Computed values

compound & space group & system & theory & remark & result \\
\hline
Ba2MoO5 & P212121 & - & r²SCAN & without LO-TO splitting & maximum zone-center phonon frequency (no LO-TO splitting) 821 1/cm \\
W9O22N2 & Cmmm & - & GGA-PBEsol & - & crystallographic density D_x 7.68 g/cm3; ΔE vs. competing phases 38 meV atom⁻¹; D(E_F) 0.29 per eV per atom \\
Cu2Na4GeSbS2 & I4/mmm & - & vdW-DF3-opt2 & - & computed bandgap 0.00 eV \\
NbTa3ZrN6 & P6_322 & (11-20) face & r²SCAN & - & surface energy σ 2.37 J m⁻² \\
K3O2Br & P4/mmm & - & HSE & - & computed lowest direct bandgap 3.44 eV \\
GaCsTe2 & C2/c & temperature: 300 & Boltzmann equation in PET-MAD, on a structure that the potential relaxed and DFT didn't & - & average κ_L at 300 K (MLIP, BTE) 0.41 W m⁻¹ K⁻¹; lattice thermal conductivity (LTC) along the highest-LTC direction, MLFF-based BTE, 300 K 0.50 W m⁻¹ K⁻¹; MLIP-BTE phonon thermal conductivity at 300 K, minimised over all directions 0.23 W m⁻¹ K⁻¹; lattice thermal conductivity anisotropy ratio κ_max/κ_min at 300 K (BTE, machine-learned potential) 2.16; mean phonon thermal conductivity κ_ph at 300 K for isotopically pure material (Boltzmann transport, machine-learned force field) 0.41 W m⁻¹ K⁻¹; phonon ⟨Γ/ω⟩ at 300 K (MLIP, BTE) 3.42 % \\
Zn2Au & Pnma & (101) face & r²SCAN & - & surface energy σ 0.82 J m⁻² \\
HgMgSi2As4 & I-4 & - & r2SCAN+rVV10 & - & atomic volume 23.4 Å3/atom \\
Heusler SnHfRu2 & Fm-3m & - & r2SCAN+rVV10 & - & net magnetization 0.00 μB/atom \\
LaBa4O5 & I4 & - & linear response in r2SCAN & - & electron-phonon coupling parameter λ_el-ph 0.33 \\
CdI & P6_3/mmc & - & r2SCAN+rVV10 & - & crystallographic density D_x 5.38 g/cm3; ΔE vs. competing phases 53 meV atom⁻¹; cohesive energy E_c 1.87 eV per atom \\
SnIn2ZnN4 & I-4 & - & HSE & - & computed lowest direct bandgap 0.83 eV \\
Bi2AgLiO4 & Iba2 & (100) face & r2SCAN+rVV10 & - & valence band maximum below the vacuum level 3.88 eV \\
KMo3Se3 & P63/m & - & r²SCAN & - & width of the transparency window above the lowest plasmon 1.14 eV; energy width of the hyperbolic regime 0.44 eV; chroma √(a*² + b*²) 4; CIELAB lightness 68; CIE a* -1; b* -4 \\
ZnSb2 & P4_12_12 & temperature: 600, bands: hse06, carriers: holes, doping: 19 & perturbation theory (r2SCAN) & - & ε_∞ (AMSET input) 12.9 \\
Ag2SeO3 & P2_1/c & - & HSE06, on the structure from r2SCAN+rVV10, of the electrons alone, at long wavelengths & - & Δn (HSE06) 0.077; refractive index n (HSE06) 2.062 \\
Hg2AsI & I-42d & - & HSE06+D3 & - & net magnetization 0.00 μB/atom \\
MgAl(BO3)(CO3) & P2/c & - & HSE & - & computed lowest direct bandgap 6.57 eV \\
Ga3Co2Mn & P4/mmm & - & r2SCAN, for the best-conducting or the mean polarisation & above a zero of ε1 at 1.60 eV that is too damped to count & lowest plasmon energy for the electric field along the most conductive direction or averaged over directions 18.21 eV \\
Be3MgB2N2 & R3m & (01-18) face & r²SCAN & - & surface energy σ 1.99 J m⁻² \\
BNH2 & Pmc21 & - & r2SCAN+rVV10 & - & net magnetization 0.00 μB/atom \\
VGaBe2O6 & P-1 & - & r²SCAN & - & modulus of elasticity in shear 101 GPa; Young's modulus 255 GPa \\
Mg2GeS4 & Fd-3m & - & G0W0 from r2SCAN (with r2SCAN's spin-orbit coupling added) & - & computed G0W0+SOC direct band gap 1.83 eV; computed difference between the direct and fundamental band gaps (G0W0+SOC) 0.00 eV \\
Al2O3 & Pbam & - & r²SCAN & - & net magnetization 0.00 μB/atom \\